First-principles data

monoclinic yttrium scandium aluminum nitride YSc3Al2N6 in P2/m, neutral vacancy on the scandium sublattice (site 2 of 2), simulation box of 24 atoms by BLYP (remark: doubtful) => cell spin magnetic moment 0.330 μ_B, maximum local spin moment 0.044 μ_B
(110) cubic Hf-Ir-Sn compound HfIrSn surface in F-43m, 8.9 Å thick layer by r²SCAN+SOC => work function 4.1 eV
(0001) rhombohedral Mg-Pd-Au compound Mg4PdAu2 surface in R-3m, 21.9 Å thick layer by DFT (LDA) => N(E) within ~0.2 eV of E_F 0.353 states/eV per atom
Zr6Ni2LiCu3Al6 in P-6 by DFT-PBEsol => formation energy per atom -0.5 eV atom⁻¹
trigonal Nb-W-Mo compound Nb4W2Mo3 in P-3m1 by DFT-PBEsol => B_0 244 GPa
monoclinic Hg2Zn3Se2STe2 in Cm by DFT-PBEsol => mean atomic volume 26 A^3/atom
monoclinic tantalum nickel telluride TaNi2Te3 in P2_1/m by DFT (LDA) (remark: doubtful: it includes the strain energy of another functional's geometry) => formation energy per atom -0.2 eV atom⁻¹
rhombohedral chromium gallium hafnium selenide Cr3GaHfSe8 in R3m, neutral vacancy on the chromium sublattice, supercell size: 26 atoms, reference: pure elements by r²SCAN+rVV10 (remark: doubtful: it includes the strain energy of another functional's geometry) => formation energy E_f 4.1 eV
tetragonal Ta-W-Mo compound Ta3W4Mo in P4/mmm by PBEsol+DMFT => maximum dynamically screened moment of a d shell in the paramagnetic state 0.028 μ_B, largest instantaneous d-electron local moment 1.718 μ_B
tetragonal Ca-Mg-Pd compound CaMg4Pd2 in P4_2/mnm by DFT-r2SCAN => lattice parameter a 8.133 Å, c 4.448 Å, density ρ 3.952 g/cm3, average nearest-neighbor distance ⟨d_NN⟩ 2.772 Å, shortest interatomic distance 2.722 Å
Mg2SeI2, neutral vacancy on the magnesium sublattice in a sheet, simulation box of 35 atoms by DFT-r2SCAN => vertical height h between the lowest and highest atoms 6.570 Å, average outward movement of the atoms coordinating the defect site 0.073 Å, max. displacement of host atoms 0.149 Å
RbCrSnSe4 in Pm, neutral Se vacancy (site 2 of 4), 28-atom cell by DFT-PBEsol => cell spin magnetic moment 10 μ_B, maximum local spin moment 2.751 μ_B
TaNb2O6 in P42/mnm, (001) surface, 8.7 Å film by DFT-r2SCAN => N(E) within ~0.2 eV of E_F 0.410 states/eV per atom
(100) tetragonal yttrium ruthenium silicide YRuSi surface in P4/nmm, 14.6 Å thick layer by DFT-HSE06 => theoretical band gap 0.0 eV
monoclinic niobium molybdenum arsenide Nb3MoAs6 in Cm by DFT-HSE06 => N(E) within ~0.4 eV of E_F 0.328 states/eV per atom
orthorhombic Sc2SSe2 in Immm by DFT-PBEsol => G_Hill 36.27 GPa, modulus of elasticity (Hill average) 89.07 GPa, Hill-averaged Poisson ratio 0.228
monoclinic yttrium scandium indium nitride YScIn2N4 in P2_1/m, strontium substituting for yttrium, site fraction 1/4 by DFT-PBEsol => substitution energy E_sub 3.5 eV
YBiO2I2, tellurium substituting for iodine (next to 1 Bi, 4 I, 4 O and 4 Y) in a sheet, site fraction 1/8 by DFT-PBEsol (remark: doubtful) => theoretical largest spacing between adjacent energy levels near the Fermi level 1.574 eV
(11-20) trigonal strontium ruthenium iron oxide SrRuFeO6 surface in P312, 10.1 Å thick layer by DFT-PBEsol (remark: doubtful: the cell isn't fully relaxed) => maximum local spin moment 2.299 μ_B
Pt2NiAg in R-3m by DFT-PBEsol => frequency of the lowest Γ-point optical mode (negative values denote imaginary frequencies) 55.20 1/cm
trigonal CoAg3C6N6 in P-31m, neutral nitrogen-on-carbon antisite, supercell size: 32 atoms, reference: pure elements by DFT-HSE06 (remark: doubtful: it includes the strain energy of another functional's geometry) => formation energy E_f 0.5 eV
orthorhombic CdHgOSe in Pca2_1 by DFT-PBEsol => frequency of the lowest Γ-point optical mode (negative values denote imaginary frequencies) 21.36 1/cm
monoclinic Ge4SSe3 in Pc, neutral vacancy on the germanium sublattice (site 4 of 4), simulation box of 32 atoms by r²SCAN+rVV10 => average outward movement of the atoms coordinating the defect site 0.036 Å, max. displacement of host atoms 0.654 Å
monoclinic CaVAs2O8 in C2/m by MACE-MPA-0 (machine-learned potential) (remark: without LO-TO splitting) => highest optical phonon frequency at Γ 876 1/cm